compound, symmetry, method, formation energy [eV per atom], experimental value
K2PtAs2, Cmcm, optB86b-vdW, -0.5, -
RbLi2FeF6, #148, r²SCAN+U, -3.0, -
Li4SiO4, #160, HSE06, -2.3, "Li4SiO4 (P21/m): formation enthalpy -552.5 kcal/mol, or -2.662 eV/atom (298 K)"
CsClF2, #72, r2SCAN, -1.8, -